First-principles data

- AsBePSn (space group No. 24): DFT-r2SCAN hole mass (along a) 0.25 m_e, hole mass (along b) 0.37 m_e, hole mass (along c) 0.39 m_e